First-principles data

Co1 Sn4 [P4/nbm], +1% biaxial strain in the (001) plane by DFT-PBEsol => computed VBM–CBM gap 0.00 eV
Al4 Co1 Ni3 [Pmmm], +2% biaxial strain in the (100) plane, other dimensions held by DFT (LDA) => computed VBM–CBM gap 0.00 eV